Computed values

Within r²SCAN, shandite-type Co₃Pb₂S₂ is found to have a density of electronic states g(E) within roughly 0.4 eV on either side of the Fermi level of 0.392 states/eV per atom, a spin polarization near the Fermi level of -50.19 % and a largest on-site spin moment of 1.369 μ_B. Within PBE, a Ge substitutional on Si (next to 4 Co) in Co₂NiSi₆ [C2/m, #12] (1 in 24) is found to have a density of electronic states g(E) within roughly 0.4 eV on either side of the Fermi level of 0.240 states/eV per atom. Neutral antisite Zr on the Hf sublattice in Hf₆ZrInN₈ [I4/mmm, #139] (32-atom cell) was studied in r²SCAN, where its density of electronic states g(E) within roughly 0.4 eV on either side of the Fermi level equals 0.291 states/eV per atom. C₃GeSi₆ [Cm, #8] was studied in r²SCAN+SOC (remark: doubtful), where its density of electronic states g(E) within roughly 0.4 eV on either side of the Fermi level equals 0.162 states/eV per atom. Within PBE, a Nb substitutional on Mo in MoGeSi [I4mm, #107] (1 in 9) is found to have a density of electronic states g(E) within roughly 0.4 eV on either side of the Fermi level of 0.217 states/eV per atom. Within PBEsol, an ultrathin sheet of TiBr₃ (remark: doubtful) is found to have a density of electronic states g(E) within roughly 0.4 eV on either side of the Fermi level of 0.766 states/eV per atom and a spin polarization near the Fermi level of 97.06 %. Fe₂NiAl₃ [P3̄m1, #164] was studied in PBE (remark: doubtful), where its density of electronic states g(E) within roughly 0.4 eV on either side of the Fermi level equals 0.562 states/eV per atom. Within PBE, a Ga substitutional on Fe (site 2 of 2) in Fe₂CoNiB₄ [Pm, #6] (25% Ga) is found to have a density of electronic states g(E) within roughly 0.4 eV on either side of the Fermi level of 0.473 states/eV per atom, a net spin magnetisation per cell of 0.006 μ_B, a largest on-site spin moment of 0.008 μ_B and a spin polarization near the Fermi level of -1.69 %.